First-principles data

1. Al<sub>2</sub>InScO<sub>6</sub> (R3, #146): GGA-PBEsol theoretical band gap 3.32 eV
2. TiTaN<sub>2</sub> (P-6, #174): LAK (remark: doubtful: it includes the strain energy of another functional's geometry) ΔH<sub>f</sub> -1.43 eV atom⁻¹
3. MnPdCoNi5 (Pmm2): MACE-MPA-0 (machine-learned potential) lowest zone-center optical phonon frequency (negative if imaginary) 128.0 cm^-1
4. ordered Ge<sub>0.5</sub>Sn<sub>0.5</sub>S (Pma2, #28): rev-vdW-DF2 theoretical band gap 0.63 eV
5. InGaPAs (P-4m2), +1.5% biaxial strain in the (001) plane, other dimensions held: DFT-LDA strain-induced change in total energy 5.117 meV atom⁻¹, average in-plane stress (tensile positive) 2.250 GPa
6. KBiTi2O6 (Fm-3m), at 6 GPa: revPBE conduction-band effective mass 0.29 m0
7. CdMg<sub>2</sub>Cu<sub>3</sub>Sb<sub>4</sub> (P-42m, #111), 4 GPa: GGA-PBEsol DOS within ~0.2 eV of E<sub>F</sub> 0.357 states/eV per atom
8. AlYO<sub>3</sub> (R-3c, #167): GGA-PBEsol (remark: doubtful: the cell is unstable against strain in DFT) elastic tensor component C<sub>11</sub> 126.0 GPa, elastic tensor component C<sub>12</sub> 422.4 GPa, elastic tensor component C<sub>13</sub> 95.65 GPa, elastic tensor component C<sub>33</sub> 371.2 GPa, elastic tensor component C<sub>44</sub> 107.4 GPa, Hill-averaged shear modulus G<sub>H</sub> 118.2 GPa
9. GeHf<sub>5</sub>N<sub>8</sub> (R-3m, #166): GGA-PBEsol conduction-band effective mass 0.26 m0
10. MgCd2S3 (P63mc), at 3 GPa: GGA-PBE theoretical band gap 1.72 eV
11. Zn<sub>9</sub>Mn<sub>3</sub>Tb<sub>2</sub> (Cmcm, #63): GGA-PBE ΔH<sub>f</sub> -0.12 eV atom⁻¹
12. SnHfSrBaO<sub>6</sub> (Pmmm, #47), uniaxially strained by +0.8% along [010]: GGA-PBEsol conduction-band effective mass 0.34 m0
13. GeSSe (P3m1): DFT-LDA ΔH<sub>f</sub> -0.24 eV atom⁻¹
14. La3Mo2N3O4 (I-4m2): r²SCAN ρ 7.256 g/cc, mean nearest-neighbour (NN) spacing 2.147 Å, lattice parameter a 4.005 Å, unit-cell edge length c 20.40 Å, average distance from the Mo site to its 5 nearest neighbors 1.986 Å
15. Al<sub>3</sub>CuRh<sub>3</sub>Pt (P4mm, #99): PET-OMat-S (machine-learned potential) elastic tensor component C<sub>44</sub> 104.1 GPa, isotropic Poisson ratio (VRH) 0.315, polycrystalline P-wave velocity 5.449 km/s, transverse sound velocity v<sub>t</sub> of the polycrystalline aggregate 2.834 km/s, Θ<sub>D</sub> (elastic) 395.5 K
16. Ge3Si3N8 (P-6), -2% biaxial strain in the (0001) plane: GGA-PBE (remark: without LO-TO splitting) top zone-centre optical mode 1000 cm^-1